First-principles data

crystal & symmetry & system & functional & remark & result \\
\hline
Sc2Ta3C4 & C2/m & neutral Sc vacancy, 27-atom cell & AM05 & - & D(E) averaged from about 0.4 eV below to about 0.4 eV above EF 0.317 states/eV per atom \\
Zr2PdAl3 & R-3m & Ti-for-Zr substitution (Ti_Zr), 1 out of 8 & PBEsol & - & D(E) averaged from about 0.4 eV below to about 0.4 eV above EF 0.885 states/eV per atom \\
W3Ru3Pt2 & Pmmm & neutral Pt vacancy (V_Pt), 32-atom supercell & r²SCAN & - & D(E) averaged from about 0.4 eV below to about 0.4 eV above EF 0.650 states/eV per atom \\
La2RhZn3 & Pmm2 & Pt-for-Rh substitution (Pt_Rh), 1 out of 4 & PBEsol & - & D(E) averaged from about 0.4 eV below to about 0.4 eV above EF 0.729 states/eV per atom \\
Sc3PtAu2In3 & P31m & Mg-for-In substitution (Mg_In), 1 out of 9 & PBEsol & - & D(E) averaged from about 0.4 eV below to about 0.4 eV above EF 0.533 states/eV per atom \\
MgTi2Nb & P4/mmm & vanadium-for-Ti substitution, 1 out of 16 & HSE06 & - & D(E) averaged from about 0.4 eV below to about 0.4 eV above EF 0.914 states/eV per atom \\
TaNi6Zn & P-6m2 & neutral Ni vacancy (V_Ni) (site 1 of 2), 24-atom supercell & r2SCAN+rVV10 & doubtful: the average over energy may be far from the value at the Fermi level itself, and can even change the other way & D(E) averaged from about 0.4 eV below to about 0.4 eV above EF 0.746 states/eV per atom \\
Sc2Co3Ga & P63/mmc & - & PBEsol+SOC & - & D(E) averaged from about 0.4 eV below to about 0.4 eV above EF 1.229 states/eV per atom \\
4H(b)-TaSe2 & - & - & optB88-vdW & - & D(E) averaged from about 0.4 eV below to about 0.4 eV above EF 0.554 states/eV per atom \\
UNi4In & F-43m & Pb-for-In substitution (Pb_In), 1 out of 4 & LDA & - & D(E) averaged from about 0.4 eV below to about 0.4 eV above EF 1.856 states/eV per atom; spin polarisation in the vicinity of the Fermi level 10.83 %; maximum local spin moment 0.243 Bohr magnetons \\
Ti5Ru6Zn & Immm & neutral antisite Zn on the Ru sublattice (Zn_Ru) (next to 6 Ru, 6 Ti and 2 Zn), 24-atom supercell & r²SCAN & - & D(E) averaged from about 0.4 eV below to about 0.4 eV above EF 0.385 states/eV per atom \\
YScIr & P31m & - & vdW-DF-cx & - & D(E) averaged from about 0.4 eV below to about 0.4 eV above EF 1.021 states/eV per atom \\